First-principles data

H-covered Si(100)-p(2×1) with all dimers doubly occupied (one H per dimer Si), P atom (in Cl2P; bonded to 2 Cl, and to Si of the surface) of reacted PCl3 (split into Cl2P (on Si) and Cl (on Si)), surface coverage 0.85 nm⁻² by r²SCAN ΔSCF on r²SCAN+rVV10 geometries (remark: its lab check passed, but had no case like this; other products may be lower; less sure, as electrons probably drifted into a level that the hole pulls down) => P 2p3/2 core-level binding energy (CLBE, from the surface's pre-adsorption vacuum level, aligned to one measured peak) 136.21 eV
Os2Al3 (I4/mmm), (111) surface orientation, in-plane transport direction orthogonal to [1-10], no grain boundaries, purely diffuse surface scattering by r²SCAN + a Boltzmann size-effect model (remark: not checked against measurements; its bulk resistivity comes from a calculation that missed its lab check) => resistivity of a 5 nm wide square wire at 295 K 138 μΩ·cm, resistivity of a 10 nm wide square wire at 295 K 86.8 μΩ·cm, resistivity of a 20 nm wide square wire at 295 K 62.1 μΩ·cm